## RuO3 (space group P6_322, #182)
r2SCAN results
volume-normalised absorption cross-section of a small spherical particle in water over 400–700 nm: 21 μm²/μm³
volume-normalised absorption cross-section of a small spherical particle in water over 700–1350 nm: 5.5 μm²/μm³

## V6CoNi (space group Pm-3, #200)
r2SCAN results
volume-normalised absorption cross-section of a small spherical particle in water over 400–700 nm: 10 μm²/μm³
volume-normalised absorption cross-section of a small spherical particle in water over 700–1350 nm: 2.4 μm²/μm³

## CaAg2In5 (space group Immm, #71)
r2SCAN results
volume-normalised absorption cross-section of a small spherical particle in water over 400–700 nm: 11 μm²/μm³
volume-normalised absorption cross-section of a small spherical particle in water over 700–1350 nm: 2.3 μm²/μm³

## HoFe2Si2 (space group I4/mmm, #139)
r2SCAN results
volume-normalised absorption cross-section of a small spherical particle in water over 400–700 nm: 17 μm²/μm³
volume-normalised absorption cross-section of a small spherical particle in water over 700–1350 nm: 6.7 μm²/μm³

## Ca2ScAg3 (space group P4/mmm, #123)
r2SCAN results
volume-normalised absorption cross-section of a small spherical particle in water over 400–700 nm: 42 μm²/μm³
volume-normalised absorption cross-section of a small spherical particle in water over 700–1350 nm: 7.0 μm²/μm³

## Mg3Ag2Ga3 (space group Cmcm)
r2SCAN results
volume-normalised absorption cross-section of a small spherical particle in water over 400–700 nm: 11 μm²/μm³
volume-normalised absorption cross-section of a small spherical particle in water over 700–1350 nm: 3.4 μm²/μm³

## VPtGa (space group Cmmm)
r2SCAN results
volume-normalised absorption cross-section of a small spherical particle in water over 400–700 nm: 12 μm²/μm³
volume-normalised absorption cross-section of a small spherical particle in water over 700–1350 nm: 5.4 μm²/μm³

## RuRhPt (space group I4mm, #107)
r2SCAN results
volume-normalised absorption cross-section of a small spherical particle in water over 400–700 nm: 6.6 μm²/μm³
volume-normalised absorption cross-section of a small spherical particle in water over 700–1350 nm: 1.5 μm²/μm³

## HfTiCu2Ge4 (space group P4mm, #99)
r2SCAN results
volume-normalised absorption cross-section of a small spherical particle in water over 400–700 nm: 12 μm²/μm³
volume-normalised absorption cross-section of a small spherical particle in water over 700–1350 nm: 4.2 μm²/μm³

## Ba3GaAlGe2 (space group Imm2, #44)
r2SCAN results
volume-normalised absorption cross-section of a small spherical particle in water over 400–700 nm: 13 μm²/μm³
volume-normalised absorption cross-section of a small spherical particle in water over 700–1350 nm: 4.4 μm²/μm³

## RhVO4 (space group Cmmm, #65)
r2SCAN results
volume-normalised absorption cross-section of a small spherical particle in water over 400–700 nm: 18 μm²/μm³
volume-normalised absorption cross-section of a small spherical particle in water over 700–1350 nm: 8.5 μm²/μm³

## MgIn (space group C2/m)
r2SCAN results
volume-normalised absorption cross-section of a small spherical particle in water over 400–700 nm: 5.1 μm²/μm³
volume-normalised absorption cross-section of a small spherical particle in water over 700–1350 nm: 2.0 μm²/μm³

## Pd7InS2 (space group I4/mmm, #139)
r2SCAN results
volume-normalised absorption cross-section of a small spherical particle in water over 400–700 nm: 20 μm²/μm³
volume-normalised absorption cross-section of a small spherical particle in water over 700–1350 nm: 4.5 μm²/μm³

## Ca2Mg (space group I4/mmm)
r2SCAN results
volume-normalised absorption cross-section of a small spherical particle in water over 400–700 nm: 54 μm²/μm³
volume-normalised absorption cross-section of a small spherical particle in water over 700–1350 nm: 4.8 μm²/μm³

## Rh2SnSb (space group Pmc2_1, #26)
r2SCAN results
volume-normalised absorption cross-section of a small spherical particle in water over 400–700 nm: 13 μm²/μm³
volume-normalised absorption cross-section of a small spherical particle in water over 700–1350 nm: 3.4 μm²/μm³

## Pd5InBi2 (space group I4/mmm, #139)
r2SCAN results
volume-normalised absorption cross-section of a small spherical particle in water over 400–700 nm: 16 μm²/μm³
volume-normalised absorption cross-section of a small spherical particle in water over 700–1350 nm: 4.6 μm²/μm³